First-principles data

galena (lead sulphide), Ta substitutional on Pb (Ta_Pb), chemical potentials referenced to the elemental phases by r2SCAN+rVV10 with HSE06 band edges (remark: not checked against measurements) → formation energy (E_F = E_g/2) -0.77 eV, equilibrium charge state for a mid-gap Fermi level 3 e
bare CoO(100), ligand transfer O* + SF4 → O-SF3* + F*, which hands F to a top Co atom (originally bonded to 5 O), 1.42 nm² cell by r2SCAN+rVV10 (remark: not checked against measurements; a higher saddle may lie on the way; includes a rearrangement of the surface) → E_a,rev 0.33 eV
pristine (110) face of NiAl, ordered monolayer of the thiol C6H6S (R-SH → RS* + ½ H2, R = phenyl), molecular coverage 4.33 nm⁻², 2 per periodic cell by rev-vdW-DF2 (remark: this kind of calculation missed its lab check; such tilts were far too large) → mean chain tilt from the substrate normal 24 °
amorphous HfO2 with 6.7 OH per nm², C atom (in C8H24N4Ta; bonded to 3 H and N; one of 8 alike) of the adsorbed product of the step O-H* + Ta(NMe2)5 → O-Ta(NMe2)4* + HNMe2, coverage 0.84 per nm² by HSE06 ΔSCF on r2SCAN+rVV10 geometries (remark: not checked against measurements; one small patch, and a learned potential made the glass; the product may have lower forms) → C 1s CLS relative to the C bound to 3 H and N in gas-phase PDMAT -0.21 eV
H-covered Ge(111), reaction GaCl3(g) + H* → GaCl2* + HCl(g) (exchange with a surface group; the two bonds swap partners) at a surface Ge atom, surface cell area 1.25 nm² by transition-state theory on ωB97M-V//r2SCAN+rVV10 with a CCSD(T) cluster correction (remark: not checked against measurements) → common logarithm of the barrier-crossing frequency per free site, in s⁻¹, from the gas at 1 Torr and 300 °C -4.6, common logarithm of the barrier-crossing frequency per free site, in s⁻¹, from the gas at 1 Torr and 400 °C -3.6, common logarithm of the barrier-crossing frequency per free site, in s⁻¹, from the gas at 1 Torr and 500 °C -2.8, log10(k/s⁻¹) from the adsorbed state at 300 °C 1.3, log10(k/s⁻¹) from the adsorbed state at 400 °C 3.0, log10(k/s⁻¹) from the adsorbed state at 500 °C 4.3
splitting of the silicon model compound SiH₂(SiH₃)-SiH₃ at the Si-Si bond by the OH⁻ anion in water, 1 further explicit water, etchant at 1 mol/L, associative path by ωB97M-V/SMD//B3LYP-D4 (remark: this method missed its lab check; the change with temperature is unreliable; the vibrations don't confirm a saddle; with so few waters the barrier may be far off) → Gibbs free energy barrier at 80 °C (largest rise from the reactants or any preceding minimum) 40.7 kJ mol⁻¹, log10 of the per-bond transition state theory rate in s⁻¹ at 80 °C in 1 M etchant 6.8
reaction HiPr-amd* → iPr-amd* + H* on Al/Cu-terminated θ-CuAl2(101), HiPr-amd: N,N'-diisopropylacetamidine, iPr-amd: N,N'-diisopropylacetamidinate by r2SCAN+rVV10//rev-vdW-DF2 (remark: not checked against measurements) → reaction energy at infinite separation of the adsorbed species -0.42 eV
Zr segregated at the Σ3 (112)[1-10] symmetric tilt grain boundary in fcc Al, 0.78 nm² per solute atom by RPBE (remark: only its sign in r2SCAN was checked against measurements; may depend on the cell's size) → Rice-Wang change in work of separation per solute atom, solute left in its as-cleaved position (negative if embrittling) 0.85 eV
amorphous In-Zn oxide (In:Zn = 1:2), O atom (neighbours In at 2.06 Å (which has 4 O), In at 2.15 Å (6 O), In at 2.29 Å (6 O); 2.64 Å from the defect) at interstitial H (charge -1; as H on metal; nearest metals Zn at 1.8 Å, In at 2.0 Å, In at 2.1 Å, Zn at 2.9 Å and Zn at 2.9 Å) by HSE06 on r2SCAN geometries (remark: such values missed their lab check; a learned potential made the glass; usually not the lowest form at this charge; includes a lasting rearrangement of the glass) → ¹⁷O quadrupole coupling C_Q (eQV_zz/h) 5.17 MHz, quadrupolar asymmetry parameter η_Q 0.47
amorphous Si₅₂N₅₆H₁₆ (a model of Si-rich SiN:H at 13 at.% H concentration), reaction Si-Si + HCl → Si-Cl + H-Si of one molecule with one Si-Si bond, selected typical bond: 2.44 Å, target Si coordination: 3 N and 1 Si, leaving Si coordination: 3 N and 1 Si, angles to the bond at the leaving atom: 90°, 114°, 119° by r2SCAN on r2SCAN+rVV10 geometries (remark: the same calculation in r2SCAN+rVV10 missed its lab check on reaction energies; the glass is a bond-switching model) → product-state energy with the free molecule plus empty glass as the zero of energy (negative = more stable) 1.89 eV
reaction NiCp2(g) → Ni(s) + 5/3 C6H6(g) by optB88-vdW//rev-vdW-DF2 (remark: this method missed its lab check, putting depositions too far uphill) → electronic reaction energy ΔE_r -2.40 eV, ΔG_rxn (200 °C, each gas at 1 bar) -2.67 eV, ΔG_rxn (300 °C, each gas at 1 bar) -2.73 eV, ΔG_rxn (400 °C, each gas at 1 bar) -2.78 eV
a-InGaZnO (In:Ga:Zn = 1:2:1), O atom (bonded to 1 In, 2 Ga and 1 Zn; 3.00 Å from the defect) at an O vacancy holding one H (charge -1; as H on metal; the missing O was bonded to 2 Ga and 1 Zn; nearest metals Ga at 1.4 Å, Ga at 2.1 Å, Zn at 2.6 Å, Ga at 2.9 Å and Ga at 3.1 Å) by r2SCAN (remark: not checked against measurements; a learned potential made the glass; it may ionize in a larger cell; metals trap two of the electrons, and in HSE06 such forms are almost never as stable as charge +1; without the cell's charged background, about 0.2 eV higher per unit of positive charge; with the core hole its sign may differ) → O 1s binding energy shift without final-state effects, relative to the O average in the defect-free film 0.06 eV, defect-induced initial-state shift in the O 1s binding energy of the same atom -0.16 eV